Calculated properties

- SiH3(NiPr2)(ads) on dehydrated amorphous SiO2, 1.4 free OH per 100 Å², strained Si exposed, coverage 0.69 per nm², reacted: split into SiC6H16N (on O) and H (on Si), 1 Si-H bond opened: RPBE-D3//r2SCAN+rVV10 (remark: the same calculation in r2SCAN+rVV10 missed its lab check; one small patch, and a learned potential made the glass; the surface is metastable, as it has a lower form; other products may be lower) reactive adsorption energy relative to the gas-phase molecule (negative = exothermic) -3.03 eV
- gas-phase dissociative electron attachment e⁻ + BMe2(NEtMe) → BMe2 + NEtMe⁻: ωB97M-V//ωB97X-D3(BJ) (remark: not checked against measurements) thermodynamic threshold energy at 0 K 4.72 eV
- BN [F-43m], vacancy of N, charge +2, spin 1/2, about Td symmetry, nucleus: B with 3 N at 1.49 Å, with the most spin, mean of 4 alike: HSE06 (remark: in a test radical the isotropic part was over 25% off the all-electron value) principal ¹¹B hyperfine coupling constant of smallest magnitude 1.88 MHz, intermediate-magnitude principal value of the ¹¹B hyperfine tensor 1.88 MHz, largest-magnitude principal value of the ¹¹B hyperfine tensor 30.9 MHz, core spin-polarisation contribution to the ¹¹B Fermi contact term -11.7 MHz
- amorphous MoO3, OH coverage 4.1 nm⁻² (native MoOx model), reaction [C4H9O3P]H* + MoO2Cl2 → [C4H9O3P]MoO2Cl* + HCl at a full inhibitor layer of butylphosphonic acid (bound by BuPO3H2 + OH* → PC4H10O3* + H2O; 3.4 per nm²), less one molecule per cell,, 1.46 nm² cell, gas at 10 Pa: transition-state theory on optB88-vdW//r2SCAN+rVV10 (remark: not checked against measurements; a structure isn't fully relaxed; from a constrained structure, not a true saddle; one patch of a glass that a learned potential made; the reference layer relaxed to a lower form; with estimated vibrations) log10 of the rate constant from the adsorbed state in s⁻¹ at 400 °C 7.4
- Cu at the Mo/SiO2 coincidence phase boundary, (110) plane of Mo against the O-terminated (0001) plane of α-quartz SiO2, most stable site, one solute atom per 1.19 nm², matched at 17:6 surface cells, rotated by 4.7°, SiO2 strained by -0.9% and -4.3%: r2SCAN (remark: an idealized interface, with no sites tried inside the SiO2; the partner has distorted) d_min(Cu-Mo) at the Cu solute 2.50 angstrom, d_min(Cu-O) at the Cu solute 3.26 angstrom, Q_Bader(Cu solute) -0.29 e, site volume of the Cu solute from Voronoi tessellation 16.7 Å³
- the reaction SiClF* → SiF* + Cl* on Si-terminated C54-TiSi2(111): harmonic transition-state theory on RPBE//rev-vdW-DF2 (remark: the saddle has no imaginary mode on a rigid slab; the surface itself rearranges) log10 of the rate constant of the forward reaction in s⁻¹ at 200 °C 4.2, log10 of the rate constant of the forward reaction in s⁻¹ at 300 °C 5.6, log10 of the rate constant of the forward reaction in s⁻¹ at 400 °C 6.5, 300 °C reverse rate constant per site at unit coverages, log10(k/s⁻¹) 9.0
- freestanding (100)-oriented ZrO2 thin film 6 cation layers thick, cut from the ferroelectric orthorhombic Pca2_1 phase, polar axis c, with 2 × (O replaced by 2 F) on each face per 26 Å² cell: HSE06 on r2SCAN+rVV10 geometries (remark: not checked against measurements; the k-mesh can miss a band edge) average bulk-based EA of the two surfaces 4.74 eV
- HfZrO4 [#7], H_i-H_i complex, polar orthorhombic phase, Hf and Zr in alternate (001) planes, charge -2, atom: Hf with 1 H at 2.02 Å and 7 O at 2.06 to 2.26 Å, 2.0 Å from the defect: r2SCAN Hf Bader charge q (ground state) 2.59 e, change in Hf Bader charge relative to the perfect crystal -0.07 e
- pristine Cu(111) surface, reaction MoCl3* → MoCl2* + Cl* (further dissociation; following MoCl5 → MoCl4* + Cl* and then MoCl4* → MoCl3* + Cl*; the grafted Mo is bonded to four Cu of the surface), 0.88 nm² cell: rev-vdW-DF2//r2SCAN+rVV10 (remark: not checked against measurements) Δ_rE 0.36 eV, reaction energy into the product at the optimal site identified 0.22 eV
- NH2/NH-terminated amorphous Si3N4 (4.3 NH2/nm², 4.3 NH/nm²), reaction butanal → C4H8O* (in which the surface's Si-N bond parts), 1.16 nm² cell, gas at 10 Pa: transition-state theory on optB88-vdW//r2SCAN+rVV10 (remark: r2SCAN+rVV10 missed its lab check on sticking probabilities; its edge-sharing tetrahedra may be unusually reactive; one patch of a glass that a learned potential made; the slab has a lower form) Arrhenius E_a of the reaction from the adsorbed state at 250 °C 0.90 eV, log10 of the rate constant from the adsorbed state in s⁻¹ at 250 °C 2.5, decadic logarithm of the reverse reaction rate constant, k in s⁻¹, at 250 °C -2.4, log10 of the forward turnover frequency in s⁻¹ at 250 °C, neglecting the reverse reaction -3.5
- neutral Ne atom interacting with a neutral Sc atom in vacuum, lowest electronic state found: scalar-relativistic r2SCAN HOMO energy at 0.125 Å -3.23 eV, HOMO energy at 0.15 Å -3.02 eV, HOMO energy at 0.2 Å -2.77 eV, HOMO energy at 0.25 Å -2.73 eV, HOMO energy at 0.3 Å -3.58 eV, HOMO energy at 0.35 Å -4.10 eV
- polar o-phase of Hf0.5Zr0.5O2 (Pca2₁), (111) film at +2% biaxial strain, one quasi-random Hf16Zr16O64 cell: r2SCAN (remark: not checked against measurements) ⟨ε^S⟩, static relative permittivity 26.4, static relative permittivity ε_r along the film normal at constant strain 24.7, mean electronic dielectric constant 4.86, static dielectric constant along the long a axis at fixed strain 21.6, strain-clamped static dielectric constant ε_bb 29.1, static dielectric constant along the polar c axis at fixed strain 28.5